Simulation summary

compound	symmetry	method	calculated smallest direct gap [eV]
tetragonal TiGeO₄	P-42₁m	PBE0	3.951